crystal  system  theory  remark  result
amorphous InGaZnO4 (cooled at 270 K/ps)  O atom (of those within 4 Å) whose 1s level changes most at an O vacancy (charge +2)  r²SCAN  such values missed their lab check; a learned potential made the glass; some sites aren't minima in HSE06; some sites include a lasting rearrangement of the glass  mean absolute ¹⁷O NQCC (C_Q) of 34 oxygen sites 3.99 MHz; 34-site minimum of the magnitude of C_Q = eQV_zz/h for O-17 0.88 MHz; ¹⁷O C_Q magnitude (max of 34 sites) 7.14 MHz; variability (1 SD) in the magnitude of the ¹⁷O QCC (C_Q) across 34 sites 1.76 MHz
a-InGaZnO (In:Ga:Zn = 3:2:1)  hydroxyl's O at interstitial H (charge +1)  LAK on r2SCAN geometries  such values missed their lab check; a learned potential made the glass; some sites include a lasting rearrangement of the glass  8-site mean of the magnitude of C_Q = eQV_zz/h for O-17 bound to 2 In and 1 Ga 5.47 MHz; 4-site mean of the magnitude of C_Q = eQV_zz/h for O-17 bound to 2 In and 1 Zn 5.42 MHz; 5-site mean of the magnitude of C_Q = eQV_zz/h for O-17 bound to 1 In and 1 Ga 5.65 MHz
amorphous indium gallium oxide with an atomic In:Ga ratio of 1:1  O atom (of those within 4 Å) whose 1s level changes most at an O vacancy holding one H (charge +1)  HSE06 on r2SCAN geometries  such values missed their lab check; a learned potential made the glass; some sites aren't minima in HSE06; some sites include a lasting rearrangement of the glass  mean absolute ¹⁷O NQCC (C_Q) of 24 oxygen sites 4.19 MHz; 24-site minimum of the magnitude of C_Q = eQV_zz/h for O-17 1.06 MHz; ¹⁷O C_Q magnitude (max of 24 sites) 6.94 MHz; variability (1 SD) in the magnitude of the ¹⁷O QCC (C_Q) across 24 sites 1.71 MHz; average of abs(C_Q) for oxygen-17 over the 4 sites where it is bound to 3 Ga 5.64 MHz; 5-site mean of the magnitude of C_Q = eQV_zz/h for O-17 bound to 2 In and 1 Ga 6.01 MHz
amorphous gallium zinc oxide with an atomic Ga:Zn ratio of 1:5  hydroxyl's O at interstitial H (charge -1; with two electrons trapped on metals)  r²SCAN  such values missed their lab check; a learned potential made the glass; some sites may ionize in a larger cell; most sites include a lasting rearrangement of the glass; most sites are probably less stable than at charge +1  average of abs(C_Q) for oxygen-17 over the 20 sites where it is bound to 3 Zn 5.08 MHz
a-InGaZnO (In:Ga:Zn = 1:3:6)  hydroxyl's O at an O vacancy holding two H (charge +2)  r²SCAN  such values missed their lab check; a learned potential made the glass; some sites aren't minima in HSE06; some sites include a lasting rearrangement of the glass  mean absolute ¹⁷O NQCC (C_Q) of 8 oxygen sites 5.50 MHz; 8-site minimum of the magnitude of C_Q = eQV_zz/h for O-17 4.34 MHz; ¹⁷O C_Q magnitude (max of 8 sites) 7.38 MHz; variability (1 SD) in the magnitude of the ¹⁷O QCC (C_Q) across 8 sites 1.13 MHz
amorphous In-Ga-Zn oxide (In:Ga:Zn = 2:2:1)  hydroxyl's O at interstitial H (charge -1; with two electrons trapped on metals)  r²SCAN  such values missed their lab check; a learned potential made the glass; some sites may ionize in a larger cell; some sites aren't minima in HSE06; some sites include a lasting rearrangement of the glass; most sites are probably less stable than at charge +1  mean absolute ¹⁷O NQCC (C_Q) of 33 oxygen sites 5.38 MHz; 33-site minimum of the magnitude of C_Q = eQV_zz/h for O-17 1.76 MHz; ¹⁷O C_Q magnitude (max of 33 sites) 7.24 MHz; variability (1 SD) in the magnitude of the ¹⁷O QCC (C_Q) across 33 sites 1.11 MHz; average of abs(C_Q) for oxygen-17 over the 5 sites where it is bound to 2 In 5.97 MHz